| formula | system | theory | remark | log10 of the equilibrium fractional coverage by the intact molecule, ignoring reactions (250 °C) |
|---|---|---|---|---|
| clean, unfunctionalized surface of amorphous HfO2 | tetrakis(dimethylamido)hafnium adsorbed on a full inhibitor layer of (dimethylamino)trimethylsilane (bound by SiMe3(NMe2) → SiC3H9* + C2H6N*; 0.8 per nm²), 10 Pa gas pressure, 1.19 nm² cell | transition-state theory on rev-vdW-DF2//r2SCAN+rVV10 | not checked against measurements; one patch of a glass that a learned potential made; with estimated vibrations | -8.7 |